| Compound | Symmetry | Functional | Remark | Result |
|---|---|---|---|---|
| BaZr4(AsO4)6 | R-3 | r2SCAN | - | C11 75.4 GPa; C12 10.4 GPa; C13 41.8 GPa; C33 129 GPa; C44 51.0 GPa; C14 -10.0 GPa |
| Ba2ScBi2 | Ibam | r²SCAN+rVV10 | - | C11 41.3 GPa; C12 25.0 GPa; C13 23.0 GPa; C22 53.6 GPa; C23 15.8 GPa; C33 68.8 GPa |
| Ca₂Pt₆SnB | R3̄m | r2SCAN | - | C11 207 GPa; C12 77.7 GPa; C13 109 GPa; C33 206 GPa; C44 48.4 GPa; C14 -16.2 GPa |
| Ti₂Ru | I4/mmm | r2SCAN | - | C11 348 GPa; C12 89.0 GPa; C13 104 GPa; C33 285 GPa; C44 80.7 GPa; C66 63.8 GPa |
| La₃Ga₄Al₇ | C2/m | r2SCAN | - | C11 139 GPa; C12 42.1 GPa; C13 28.5 GPa; C22 133 GPa; C23 55.6 GPa; C33 141 GPa |
| SrRhZn₃ | P4/nmm | r2SCAN | - | C11 68.5 GPa; C12 51.0 GPa; C13 53.3 GPa; C33 138 GPa; C44 20.4 GPa; C66 53.0 GPa |
| VPt₆Zn | P4/mmm | r2SCAN | - | C11 352 GPa; C12 193 GPa; C13 196 GPa; C33 343 GPa; C44 113 GPa; C66 117 GPa |
| MgSnBi₂ | I4̄2d | r²SCAN+rVV10 | - | C11 46.1 GPa; C12 30.1 GPa; C13 30.1 GPa; C33 47.4 GPa; C44 19.2 GPa; C66 17.2 GPa |
| BaAu6Al | R-3m | r2SCAN | - | C11 138 GPa; C12 77.2 GPa; C13 61.8 GPa; C33 115 GPa; C44 7.4 GPa; C14 -0.9 GPa |
| ScZrCoNi | F4̄3m | r2SCAN | - | C11 203 GPa; C12 78.5 GPa; C44 59.4 GPa |
| Ti₄N | Cmmm | r2SCAN | elastically unstable | C44 74.6 GPa; C55 118 GPa; C66 -31.6 GPa |
| Au₇Al₂Sn₂ | P1̄ | r2SCAN | - | C24 10.1 GPa; C25 6.4 GPa; C26 1.8 GPa; C34 10.7 GPa; C35 7.3 GPa; C36 -6.5 GPa |
| AgPdAs₂O₇ | C2 | r2SCAN | - | C11 186 GPa; C12 61.9 GPa; C13 88.5 GPa; C22 115 GPa; C23 91.9 GPa; C33 143 GPa |
| Ba₂BiInTe₅ | Cmc2₁ | r²SCAN+rVV10 | - | C11 65.9 GPa; C12 19.4 GPa; C13 29.6 GPa; C22 46.8 GPa; C23 22.5 GPa; C33 46.0 GPa |
| WMo5 | Cmmm | r2SCAN | - | C11 506 GPa; C12 170 GPa; C13 168 GPa; C22 450 GPa; C23 223 GPa; C33 451 GPa |
| YPdAu4 | R3m | r2SCAN | - | C11 194 GPa; C12 119 GPa; C13 101 GPa; C33 180 GPa; C44 31.9 GPa; C14 18.4 GPa |
| HfAgGe2 | P4/nmm | r2SCAN | - | C11 195 GPa; C12 107 GPa; C13 82.0 GPa; C33 158 GPa; C44 65.3 GPa; C66 95.8 GPa |
| Zr4Pt2N | Fd-3m | r2SCAN | - | C11 320 GPa; C12 114 GPa; C44 64.3 GPa |
| YAg₂O₄ | C2/c | r2SCAN | - | C46 -4.8 GPa |
| Y₆IrBi₂ | P6̄2m | r²SCAN+rVV10 | - | C11 97.9 GPa; C12 61.7 GPa; C13 45.6 GPa; C33 104 GPa; C44 46.3 GPa |
| Y₈Si₃Te₃S | R3̄m | r²SCAN+rVV10 | - | C11 122 GPa; C12 32.7 GPa; C13 44.5 GPa; C33 99.6 GPa; C44 54.9 GPa; C14 -19.2 GPa |
| C₁₂H₈Hg₂I₄N₆ | P1̄ | r²SCAN+rVV10 | - | C11 19.0 GPa; C12 6.9 GPa; C13 10.2 GPa; C22 27.5 GPa; C23 4.2 GPa; C33 18.4 GPa |
| Sc₃CoGa₃Ge₂ | P6̄2m | r2SCAN | - | C11 191 GPa; C12 58.8 GPa; C13 64.3 GPa; C33 208 GPa; C44 95.0 GPa |
| K₂N₂SO₅ | Pnma | r2SCAN | - | C44 12.0 GPa; C55 17.4 GPa; C66 11.5 GPa |